Simulation summary

Q: What does HSE06+D3 give for YPSe4 (space group P-1) (remark: without LO-TO splitting)?
A: The ω_max(Γ) is 487 cm^-1.